Computed values

tetragonal SnBeK2Se4 in I-4, #82 | r2SCAN+rVV10 | hole effective mass mh* in the (001) plane: 1.0 m_0 | hole effective mass along c: 0.43 m_0